First-principles data

Crystal & Space group & System & Method & Remark & Theoretical bandgap energy [eV] & experiment \\
\hline
Cs2ZnI3Cl & Immm & - & HSE & - & 2.70 & - \\
ZrSn2Se4Te2 & P3m1 & -0.75% (0001) biaxial strain & rVV10 & - & 0.00 & - \\
AuSn2Sb & R-3m & +3% biaxial strain in the (0001) plane, other dimensions held & r²SCAN & - & 0.00 & - \\
Ga3BP4 & R3m & under 20 GPa pressure & SCAN0 & - & 2.03 & - \\
CaCdF2Cl2 & P2/m & - & HSE06+D3(BJ) & doubtful: this method may have relaxed the cell to another structure than the given one & 5.37 & - \\
Ir2PdGa3 & P4/mmm & - & optB88-vdW & - & 0.00 & - \\
PtSe2I6 & P-1 & on the lattice of PtSe2Br6 & HSE06+D3(BJ) & - & 1.43 & - \\
Cu2Hg2Ga2TeS5 & P1 & lattice fixed to that of Cu2Hg2In2TeS5 & r²SCAN & - & 0.00 & - \\
Hf2MoPd & Fm-3m & - & HSE & - & 0.00 & - \\
In2Ga3P2As3 & Imm2 & (001) biaxial strain, ε∥ = +2%, ε⊥ = 0 & DFT-LDA & - & 0.00 & - \\
GaAl2As3 & Imm2 & - & B3PW91 & - & 2.51 & - \\
KBiSSe & R3m & - & evGW@r2SCAN & - & 2.32 & - \\
Na2In3Br4Cl & C2/m & - & HSE & - & 2.42 & - \\
BaPtSb2 & P2/m & - & r²SCAN & - & 0.00 & - \\
MgSc2Au & P4/mmm & - & HSE03+SOC & - & 0.00 & - \\
SC16 gallium(III) arsenide & - & - & DFT-LDA & - & 0.00 & GaAs (cubic, F-43m): band gap = 1.4 eV (298 K) \\